Simulation summary

compound	space group	case	theory	remark	result
a-Si₃N₄ with an areal density of 4.3 per nm² for NH₂ and 4.3 per nm² for NH	-	bis(ethylcyclopentadienyl)ruthenium adsorbed on a full inhibitor layer of acetylacetone (enol) (bound by Hacac + NH2* → C5H7O2* + NH3; 3.4 per nm²), less one molecule per cell,, A = 1.16 nm² per cell	transition-state theory on r2SCAN+rVV10	not checked against measurements; one patch of a glass that a learned potential made; the slab has a lower form; with estimated vibrations	Arrhenius activation energy of molecular desorption (250 °C) 0.73 eV; log10 of the prefactor of molecular desorption in s⁻¹ (250 °C) 18.2; log10 of the rate constant of molecular desorption in s⁻¹ (150 °C) 9.5; log10 of the rate constant of molecular desorption in s⁻¹ (250 °C) 11.2; log10 of the rate constant of molecular desorption in s⁻¹ (350 °C) 12.3
conversion of the ring species cyclo[CH₂CH₂CH₂CH₂CH₂CH₂CH₂CH₂]* to cyclo[CH₂CH₂CH₂CH₂CH₂CH₂CH₂CH]* with release of H* onto Cu(111)	-	-	harmonic transition-state theory on optB88-vdW//rev-vdW-DF2	the same calculation in rev-vdW-DF2 missed its lab check on barriers	log10 of the forward rate constant in s⁻¹ (200 °C) -2.7; log10 of the forward rate constant in s⁻¹ (300 °C) 0.0; log10 of the forward rate constant in s⁻¹ (400 °C) 1.9; log10 of the backward rate constant in s⁻¹ (300 °C, per site at unit coverages) 9.6; log10 of the reaction probability per collision from the gas (300 °C) -9.6
amorphous 5:1:6 indium-gallium-zinc oxide	-	O atom (bonded to 2 In and 2 Zn; 2.91 Å from the defect) at an O vacancy holding two H (charge 0; as two H on metals; the missing O was bonded to 1 In and 3 Zn; nearest metals Zn at 1.9 Å, Zn at 1.9 Å, In at 2.1 Å, Zn at 2.2 Å and In at 3.6 Å)	HSE06 on r2SCAN geometries	such values missed their lab check; a learned potential made the glass	quadrupole coupling C_Q of ¹⁷O 2.04 MHz
gas-phase dissociative ionization e⁻ + SbH2(NMe2) → SbH2⁺ + NMe2 + 2 e⁻	-	-	r2SCAN-D4//ωB97X-D3(BJ)	not checked against measurements	thermochemical threshold energy at 0 K 10.67 eV
the gas-phase dissociation MnCp(OH)⁻ → Mn(OH)⁻ + Cp	-	-	ωB97M-V//ωB97X-D3(BJ)	not checked against measurements	dissociation energy at 0 K 2.63 eV
gas-phase ion-pair dissociation e⁻ + SiH₂FI → SiH₂I⁺ + F⁻ + e⁻	-	-	r2SCAN-D4//ωB97X-D3(BJ)	not checked against measurements	thermochemical threshold energy at 0 K 10.74 eV
gas-phase ligand exchange Ru(EtCp)2 + Al(CH3)3 → Ru(EtCp)(CH3) + Al(EtCp)(CH3)2	-	-	r2SCAN-D4//ωB97X-D3(BJ)	not checked against measurements	reaction enthalpy at 298 K 290.9 kJ/mol
the (103)[010] symmetric tilt grain boundary in θ-CuAl2	-	-	r2SCAN	may include another fault beside the boundary	shortest Al-Al distance 2.62 Å; shortest Al-Cu distance 2.38 Å; shortest Cu-Cu distance 2.39 Å
Al-terminated L12 Al3Sc(100) roughened by 0.5 monolayer of its own atoms on random lattice sites	-	averaged over 2 configurations, surface cell area 134 Å²	r2SCAN + Boltzmann transport	this method missed its lab check on pure metals	diffuseness 1 - p of electron scattering (share of drift momentum lost, 0 if specular) 0.744; added resistivity times thickness per surface of a thick film 19.94 μΩ cm nm
β-Ga2O3 (C2/m) with H on 1.11% of the O sites (6.3×10²⁰ cm⁻³)	-	periodic array of neutral dopants, site beside 3 Ga (1 of them tetrahedral), at the undoped r2SCAN lattice, site symmetry m, no spin-orbit coupling	LAK on r2SCAN geometries	not checked against measurements; another form is close in energy, and other methods may prefer it	Fermi level above the conduction band edge 0.764 eV
reaction cyclo[CH(Si)CHCHCHCH]* → (Cp)* + Si* on Co/Si-terminated CoSi(100)	-	-	harmonic transition-state theory on rev-vdW-DF2	this method missed its lab check on barriers	log10 of the forward rate constant in s⁻¹ (200 °C) 9.9; log10 of the forward rate constant in s⁻¹ (300 °C) 10.6; log10 of the forward rate constant in s⁻¹ (400 °C) 11.0; log10 of the backward rate constant in s⁻¹ (300 °C, per site at unit coverages) 9.7
c-BN	-	silicon incorporated on the boron sublattice, charge state -1	r2SCAN	such values missed their lab check, which had only other elements	initial-state B 1s binding-energy shift from the perfect crystal (mean over 2 atoms 2.1 Å from the defect's centre) -1.12 eV; initial-state B 1s binding-energy shift from the perfect crystal (one atom 2.5 Å from the defect's centre) -0.39 eV; initial-state B 1s binding-energy shift from the perfect crystal (mean over 4 atoms 2.6 Å from the defect's centre, the lower in value of 2 sorts there) -0.38 eV; initial-state B 1s binding-energy shift from the perfect crystal (mean over 2 atoms 2.6 Å from the defect's centre, the higher in value of 2 sorts there) -0.20 eV; initial-state B 1s binding-energy shift from the perfect crystal (mean over 2 atoms 2.7 Å from the defect's centre) -0.17 eV; initial-state B 1s binding-energy shift from the perfect crystal (mean over 2 atoms 4.4 Å from the defect's centre) -0.89 eV
the reaction RuH(PF3)3* → Ru(PF3)3* + H* on Ru(0001)	-	-	optB88-vdW//rev-vdW-DF2	this method puts whole depositions too far uphill	reaction energy (each species adsorbed separately) -0.15 eV
gas-phase dissociative ionization e⁻ + BMe2(OMe) → BMe2 + OCH3⁺ (rearranged) + 2 e⁻	-	-	B2GP-PLYP-D3(BJ)//ωB97X-D3(BJ)	not checked against measurements	thermochemical threshold energy at 0 K 12.98 eV
SrNi₂Ge	No. 194	r2SCAN-relaxed structure	r2SCAN + Boltzmann transport with a constant mean free path	not checked against measurements	transverse orbital magnetoresistance Δρ/ρ (averaged over three axes, with field times mean free path at 100 T nm) 0.99 %; transverse orbital magnetoresistance Δρ/ρ (averaged over three axes, with field times mean free path at 1000 T nm) 18 %; longitudinal orbital magnetoresistance Δρ/ρ (averaged over three axes, with field times mean free path at 100 T nm) 0.43 %; longitudinal orbital magnetoresistance Δρ/ρ (averaged over three axes, with field times mean free path at 1000 T nm) 3.9 %
Ta(HF)(NH) adsorbed on N-terminated ε-TaN(10-11)	-	-	rev-vdW-DF2	some starts fell apart, so it may be short-lived	N-H bond length within the adsorbate 1.03 Å
6.25 cat.% Y-doped monoclinic (P21/c) ZrO₂ with charge-compensating vacancies on 1.56% of the oxygen sites and the dopants filling consecutive cation planes perpendicular to the c axis of the polar phase	-	variable-cell relaxation to zero stress, Zr₃₀Y₂O₆₃ supercell	HSE06	-	mean static permittivity (at fixed strain) 19.0; mean optical permittivity 4.43; lowest principal static permittivity (at fixed strain) 16.4; middle principal static permittivity (at fixed strain) 19.4; highest principal static permittivity (at fixed strain) 21.1
nickel–iodine neutral-atom pair in isolation	-	lowest state found, impact parameter b = 0, vs. Ecm	scalar-relativistic r2SCAN	not checked against measurements	distance of closest approach (at 1000 eV) 0.629 Å; distance of closest approach (at 3000 eV) 0.453 Å
monolayer MoS₂ with 2.9 × 10¹⁴ cm⁻² of adsorbed fluorine	-	reaction HF(g) → F(surface) + 1/2 H2(g), surface area of 1.40 nm² per cell	HSE06//r2SCAN+rVV10	not checked against measurements; a rebuilt layer, which a real surface needn't reach	mean reaction energy (from zero up to this coverage) 1.94 eV
ordered Hf₀.₅Zr₀.₅O₂	No. 2	aluminum incorporated on the hafnium sublattice, ordered phase of the alloy, optimal growth conditions for incorporation, chemical potentials of -6.62 eV (Al) and -9.21 eV (Hf) relative to their elemental references	r2SCAN with HSE06 band edges	not checked against measurements	formation energy with Fermi level at valence band top (charge +1) 1.71 eV; formation energy with Fermi level at valence band top (charge -1) 3.79 eV; formation energy with Fermi level in mid gap 1.10 eV
amorphous Al₂O₃ film surface with an areal OH density of 7.2/nm²	-	reaction O-H* + MoCl5 → O-MoCl4* + HCl at a full inhibitor layer of 1,3-diisopropylimidazol-2-ylidene (bound by IiPr → IiPr*; 0.9 per nm²), surface cell area 1.11 nm², p = 10 Pa	transition-state theory on optB88-vdW//r2SCAN+rVV10	not checked against measurements; one patch of a glass that a learned potential made; the slab has a lower form; with estimated vibrations	log10 of the net rate per site in s⁻¹, ignoring competing reactions (250 °C) 4.1; log10 of the net rate per site in s⁻¹, ignoring competing reactions (400 °C) 4.1; log10 of the net rate per site in s⁻¹, ignoring competing reactions (550 °C) 4.0
anatase TiO₂	-	aluminum interstitial defect	HSE06	-	distance from the Al atom to its nearest neighbour, O (charge +3) 1.81 Å
zinc-blende AlAs	F-43m	Mg on Al's site	r2SCAN	-	distance from the Mg atom to its nearest neighbour, As (charge 0) 2.49 Å; displacement of the Mg atom from the lattice site (charge 0) 0.06 Å
InGaZnO₄	No. 10	tungsten incorporated on the gallium sublattice, cation-ordered structure, total magnetic moment 0 μB for q = +3 and 1 μB for q = +2	DD-r2SCAN	-	transition level above valence band (+3/+2) 2.66 eV; transition level below conduction band (+3/+2) 1.42 eV